Simulation summary

At the r2SCAN level, LaCu5Si3 in Cmcm shows a minimum Cu–Si interatomic distance of 2.31 Å and a minimum La–Si interatomic distance of 3.18 Å. At the r2SCAN level, Sc2AuZn2 in I4mm shows an intensity reflection coefficient at 450 nm of 53 %, an intensity reflection coefficient at 550 nm of 55 %, an intensity reflection coefficient at 633 nm of 60 % and an intensity reflection coefficient at 650 nm of 61 %. At the r2SCAN level, RbMnPuO6 in P312 shows a μ_0M_s of 0.32 T. At the r2SCAN level, TaVRuGa in F-43m shows an intensity reflection coefficient at 450 nm of 57 %, an intensity reflection coefficient at 550 nm of 55 %, an intensity reflection coefficient at 633 nm of 56 % and an intensity reflection coefficient at 650 nm of 56 %. According to r2SCAN, Zn3AgCa2 in Fmmm, #69 has a mean atoms-in-molecules (AIM) charge on Ca of 1.39 e, a mean atoms-in-molecules (AIM) charge on Ag of -0.98 e and a mean atoms-in-molecules (AIM) charge on Zn of -0.60 e. According to HSE06, Na2NpO2F4 in C2/m has a calculated energy gap of 4.11 eV. According to r2SCAN, Sn3Pt4Sr2As in P-4m2, #115 has a ρ × λ (worst axis) of 79.5 ×10⁻¹⁶ Ω m². According to r2SCAN, Np2Rh2In in P4/mbm has a main component V_zz of the EFG tensor at Rh of 8.80 ×10²¹ V/m², a quadrupole asymmetry parameter for rhodium of 0.81, a main component V_zz of the EFG tensor at In of 10.9 ×10²¹ V/m², a quadrupole asymmetry parameter for indium of 0.00, an unsigned quadrupole coupling constant (QCC) of In of 203 MHz and a highest zero-field quadrupole resonance frequency of the In nuclei of 33.9 MHz. At the r2SCAN+rVV10 level, BiLa3Se6 in Cmc21, #36 shows a minimum Bi–Se interatomic distance of 2.72 Å and a minimum La–Se interatomic distance of 2.95 Å. According to HSE06, Mn3K6Br14 in P3, #143 has a calculated energy gap of 0.67 eV. According to r2SCAN, Ir8YSr3 in R3m, #160 has a mean atoms-in-molecules (AIM) charge on Sr of 1.32 e, a mean atoms-in-molecules (AIM) charge on Y of 1.80 e and a mean atoms-in-molecules (AIM) charge on Ir of -0.72 e. According to r2SCAN+U, Sr2Fe(CO3)F5 in P21/c has an elastic stiffness constant C11 of 98.4 GPa, an elastic stiffness constant C12 of 52.5 GPa, an elastic stiffness constant C13 of 46.8 GPa, an elastic stiffness constant C22 of 79.9 GPa, an elastic stiffness constant C23 of 25.7 GPa and an elastic stiffness constant C33 of 131 GPa. At the r2SCAN level, ZnGa2AlAs4 in I-42m shows a Fermi-level DOS projected onto Zn 3d orbitals (per eV per Zn atom) of 0.043, a Fermi-level DOS projected onto Ga 4s orbitals (per eV per Ga atom) of 0.006, a Fermi-level DOS projected onto Ga 4p orbitals (per eV per Ga atom) of 0.089, a Fermi-level DOS projected onto Al 3p orbitals (per eV per Al atom) of 0.083, a Fermi-level DOS projected onto As 4s orbitals (per eV per As atom) of 0.007 and a Fermi-level DOS projected onto As 4p orbitals (per eV per As atom) of 0.54. At the r2SCAN+rVV10 level, MnZn3Te4 in P-43m, #215 shows a minimum Zn–Te interatomic distance of 2.64 Å and a minimum Mn–Te interatomic distance of 2.70 Å. According to r2SCAN, AlWB MAB phase has an imaginary part of the dielectric constant due to interband transitions at 3 eV of 18 and an imaginary part of the dielectric constant due to interband transitions at 5 eV of 18. At the r2SCAN+rVV10 level, C18H17Cl2NO5 in P1, #1 shows a main component V_zz of the EFG tensor at N of -2.45 ×10²¹ V/m², a quadrupole asymmetry parameter for nitrogen of 0.06, an unsigned quadrupole coupling constant (QCC) of N of 1.21 MHz and a highest zero-field quadrupole resonance frequency of the N nuclei of 0.925 MHz.